Relaxed structures from a DFT study of In on Ge's site in Ge4Se3S (P-1)

They can include metastable forms and reference structures, such as a clean host or a free molecule. Learned potentials proposed many of the starting structures, and made any amorphous part.

A periodic cell (Ge31InS8Se24, net moment 1 μB), relaxed in DD-RSH-CAM:
64
Lattice="-11.7588 0.0165 -0.0215 3.5389 -2.9523 -10.8487 -3.7098 -11.5476 0.0072" pbc="T T T"
Ge -11.785 -13.39 -9.629
Ge -5.879 -13.432 -9.525
Ge -9.326 -10.551 -9.509
Ge -1.055 -7.673 -9.488
Ge -6.952 -7.648 -9.547
Ge 1.351 -4.781 -9.457
Ge -3.436 -10.606 -9.371
Ge -4.503 -4.809 -9.438
Se -8.372 -13.822 -9.229
Se -2.518 -13.794 -9.225
Se -5.975 -10.903 -9.226
Se -0.064 -10.91 -9.248
Se -3.555 -8.059 -9.201
Se -9.452 -8.013 -9.245
Se -7.025 -5.121 -9.233
Se -1.166 -5.128 -9.223
S -8.889 -10.918 -7.123
S -4.067 -5.166 -7.068
S -9.932 -5.115 -7.103
Se -7.623 -2.186 -7.113
S -3.13 -10.965 -7.004
Se -6.531 -7.986 -7.036
Se -0.627 -7.871 -6.971
Se -1.775 -2.227 -7.024
Ge -8.828 -13.313 -6.743
Ge -2.983 -13.336 -6.713
Ge -6.504 -10.532 -6.733
Ge -4.012 -7.573 -6.714
Ge -9.881 -7.506 -6.741
Ge -1.69 -4.769 -6.721
Ge -7.563 -4.721 -6.745
In -12.318 -10.547 -6.541
Ge -7.903 -6.933 -4.174
Ge -2.032 -6.91 -4.15
Ge -3.114 -1.172 -4.152
Ge -8.962 -1.123 -4.162
Ge -10.237 -9.766 -4.148
Ge -4.385 -9.74 -4.144
Ge -5.428 -3.974 -4.141
Ge 0.437 -3.954 -4.141
Se -10.161 -12.293 -3.813
Se -4.307 -12.284 -3.823
S -7.862 -9.349 -3.819
S -2.009 -9.319 -3.785
Se -11.262 -6.481 -3.849
Se -5.384 -6.515 -3.827
S -3.051 -3.576 -3.783
S -8.933 -3.529 -3.836
Se -10.779 -9.351 -1.675
Se -8.346 -6.442 -1.669
Se -11.836 -3.58 -1.662
Se -9.438 -0.652 -1.685
Se -4.896 -9.375 -1.645
Se -2.461 -6.46 -1.64
Se -5.961 -3.598 -1.646
Se -3.548 -0.683 -1.643
Ge -8.485 -3.91 -1.452
Ge -13.299 -9.665 -1.436
Ge -7.422 -9.696 -1.432
Ge -2.6 -3.927 -1.406
Ge -10.84 -6.816 -1.343
Ge -4.959 -6.847 -1.302
Ge -6.035 -1.076 -1.302
Ge -0.174 -1.069 -1.323

A periodic cell (Ge31InS8Se24, charge -1), relaxed in DD-RSH-CAM:
64
Lattice="-11.7588 0.0165 -0.0215 3.5389 -2.9523 -10.8487 -3.7098 -11.5476 0.0072" pbc="T T T"
Ge -11.777 -13.367 -9.571
Ge -5.911 -13.43 -9.56
Ge -9.355 -10.564 -9.482
Ge -6.962 -7.676 -9.534
Ge -1.053 -7.637 -9.491
Ge -4.514 -4.816 -9.455
Ge 1.35 -4.738 -9.464
Ge -3.453 -10.597 -9.396
Se -6.006 -10.9 -9.293
Se -0.084 -10.897 -9.258
Se -1.172 -5.08 -9.274
Se -8.403 -13.831 -9.234
Se -2.521 -13.763 -9.223
Se -9.459 -8.02 -9.228
Se -3.558 -8.04 -9.233
Se -7.03 -5.146 -9.247
S -8.856 -10.941 -7.101
S -3.193 -10.911 -7.054
S -4.055 -5.182 -7.086
S -9.934 -5.081 -7.11
Se -1.812 -2.218 -7.054
Se -6.511 -8.017 -7.034
Se -0.666 -7.802 -7.002
Se -7.623 -2.212 -7.043
Ge -6.455 -10.574 -6.786
Ge -1.677 -4.777 -6.765
Ge -7.558 -4.738 -6.759
Ge -8.813 -13.333 -6.731
Ge -3.035 -13.259 -6.72
Ge -3.991 -7.593 -6.745
Ge -9.935 -7.47 -6.733
In -12.283 -10.544 -6.406
Ge -10.202 -9.768 -4.168
Ge -7.873 -6.955 -4.156
Ge -11.291 -3.972 -4.16
Ge -8.951 -1.188 -4.214
Ge -3.12 -1.158 -4.155
Ge -4.415 -9.709 -4.123
Ge -2.044 -6.898 -4.144
Ge -5.427 -3.98 -4.139
Se -10.164 -12.292 -3.835
Se -4.315 -12.262 -3.835
S -7.788 -9.355 -3.786
S -2.032 -9.296 -3.766
Se -11.268 -6.506 -3.843
Se -5.366 -6.511 -3.801
S -8.915 -3.638 -3.805
S -3.056 -3.561 -3.78
Se -10.777 -9.367 -1.662
Se -11.835 -3.569 -1.667
Se -5.965 -3.601 -1.653
Se -9.435 -0.649 -1.693
Se -4.872 -9.374 -1.613
Se -8.334 -6.488 -1.647
Se -2.447 -6.436 -1.636
Se -3.552 -0.683 -1.647
Ge -13.296 -9.672 -1.418
Ge -7.4 -9.689 -1.416
Ge -8.488 -3.956 -1.441
Ge -2.596 -3.906 -1.406
Ge -10.833 -6.845 -1.324
Ge -4.929 -6.85 -1.255
Ge -6.045 -1.074 -1.317
Ge -0.158 -1.057 -1.333
